Computed values

Compound, Case, Theory, Remark, Result
"H-capped silicon (100)-(2×1) surface, one H on each atom of the dimers", "reaction Hf(MeCp)2Me(OMe) → Hf(MeCp)2(OMe)* + Me* (opening one of the surface's Si-Si bonds; Hf(MeCp)2Me(OMe) = methoxo(methyl)bis(methylcyclopentadienyl)hafnium), lateral cell area: 1.18 nm²", optB88-vdW//r²SCAN+rVV10, not checked against measurements, E(adsorbed products) − E(separated reactants) -0.88 eV
bare (0001) face of ruthenium, "reaction Ru(tmm)(CO)3 → Ru(tmm)(CO)3* (between the inhibitors; Ru(tmm)(CO)3 = tricarbonyl(trimethylenemethane)ruthenium) at a full inhibitor layer of butylamine (bound by BuNH2 → C4H10N* + ½ H2; 2.5 per nm²), lateral cell area: 1.57 nm²", optB88-vdW//r²SCAN+rVV10, "not checked against measurements; the inhibitors move aside, over an unknown barrier", E(adsorbed products) − E(separated reactants) -2.25 eV
reaction Ir(EtCp)(cod)* + H* → Ir(cod)* + EtCpH* on Si-terminated IrSi(011) (axes b < a < c), "EtCpH: 1-ethylcyclopentadiene, cod: 1,5-cyclooctadiene", rev-vdW-DF2, this method puts whole depositions too far uphill, ΔEr (each adsorbed species calculated separately) -2.43 eV
Mo(CH2CHCH2)(CO)(a) → Mo(CH2CHCH2)(a) + CO(a) on the molybdenum (110) surface, -, RPBE//rev-vdW-DF2, this method puts whole depositions too far uphill, ΔEr (each adsorbed species calculated separately) 0.66 eV
amorphous SiO2 film surface with an areal OH density of 4.1/nm², "reaction WF6 → WF5* + F* at a full inhibitor layer of bis(dimethylamino)dimethylsilane (bound by SiMe2(NMe2)2 + H* → SiC4H12N* + C2H7N; 2.1 per nm²), less one molecule per cell,, lateral cell area: 1.45 nm²", r²SCAN+rVV10, "not checked against measurements; a product has no bond to the surface, and might desorb; one patch of a glass that a learned potential made; the reference layer relaxed to a lower form; the slab has a lower form", E(adsorbed products) − E(separated reactants) -0.84 eV
the reaction TiBr* → Ti* + Br* on Al-terminated Al3Ti(110), -, r²SCAN+rVV10//rev-vdW-DF2, this method puts whole depositions too far uphill; the program warned about an electronic state, ΔEr (each adsorbed species calculated separately) 0.97 eV
*SiI2 → *SiI + *I on C54-TiSi2(111) (Si-terminated), -, RPBE//rev-vdW-DF2, not checked against measurements, ΔEr (each adsorbed species calculated separately) -0.08 eV
"MoSi2(10-11) surface reaction CH3C(CH)CH2* → CH3C(CH)CH* + H* (hexagonal crystal structure, Si-terminated slab)", -, rev-vdW-DF2, not checked against measurements, ΔEr (each adsorbed species calculated separately) -0.48 eV
bare (111) face of copper, "reaction RuO4 → RuO4* (between the inhibitors) at a full inhibitor layer of butylamine (bound by BuNH2 → C4H10N* + ½ H2; 6.1 per nm²), lateral cell area: 1.48 nm²", r²SCAN+rVV10, not checked against measurements, E(adsorbed products) − E(separated reactants) -2.57 eV
reaction Ir(acac)(CO)2* + O* → Ir(CH3C(O)CC(CH3)O)(CO)2* + OH* on Ir(211), acac: acetylacetonate, r²SCAN+rVV10//rev-vdW-DF2, this method puts whole depositions too far uphill, ΔEr (each adsorbed species calculated separately) -0.16 eV
amorphous HfO2 film surface with an areal OH density of 6.7/nm², "reaction OH* + imidazole → N2C3H3* + H2O, lateral cell area: 1.19 nm²", r²SCAN+rVV10, not checked against measurements; one patch of a glass that a learned potential made, "E(adsorbed products) − E(separated reactants) -0.95 eV; overall reaction energy, separated reactants to separated products (annealed surface) 0.62 eV"
bare TiN(100), "reaction benzotriazole → C6H4N3* + H* (by N-H scission, with the H going to the surface's N), 1.16 nm² cell", r²SCAN+rVV10, not checked against measurements, E(adsorbed products) − E(separated reactants) -1.62 eV
bare (110) face of tungsten, "reaction AlMe2(OiPr) → AlC4H10O* + CH3* (AlMe2(OiPr) = isopropoxodimethylaluminium) at a full inhibitor layer of butanethiol (bound by BuSH → C4H9* + S* + ½ H2; 2.7 per nm²), lateral cell area: 1.48 nm²", optB88-vdW//r²SCAN+rVV10, "not checked against measurements; the inhibitors move aside, over an unknown barrier", E(adsorbed products) − E(separated reactants) -1.55 eV
amorphous Al2O3 film surface with an areal OH density of 7.2/nm², "reaction O-H* + MoOF4 → O-MoOF3* + HF, lateral cell area: 1.11 nm²", r²SCAN+rVV10, not checked against measurements; one patch of a glass that a learned potential made; other bonds change too; the slab has a lower form, E(adsorbed products) − E(separated reactants) -1.60 eV; overall energy change of reaction from isolated reactants to isolated products -1.12 eV; product desorption energy 0.48 eV
"hydroxylated anatase TiO2(001), with 4.7 terminal OH per nm²", "etch step *Ti + *OH + HF(g) + NH3(g) → *Ti-F + H2O(g) + NH3(g) (HF turning OH into H2O, with NH3 as the proton's relay), 1.28 nm² cell", r²SCAN+rVV10, not checked against measurements, "ΔEr from isolated reactants to desorbed products -0.39 eV; E_rxn at the best site found, isolated reactants to isolated products -0.47 eV"
reaction chain-C6* → CCCCC* + C* on Ni/Si-terminated NiSi(111), chain-C6: a chain of bare carbon atoms, RPBE//rev-vdW-DF2, not checked against measurements; the surface itself rearranges, ΔEr (each adsorbed species calculated separately) -0.11 eV